First-principles data

## As4FeIr3Rb2 (C222)
r2SCAN meta-GGA results
mass density: 8.197 g/cm³
mean nearest-neighbour distance: 2.596 Å
unit cell dimension a: 5.644 Å
unit-cell parameter b: 14.03 Å
c-axis lattice parameter: 5.644 Å
mean separation ⟨d⟩ between iridium and its 4 closest neighbors: 2.429 Å

## CuLaSr2 (P4mm)
mBEEF results
formation energy per atom: 0.01 eV per atom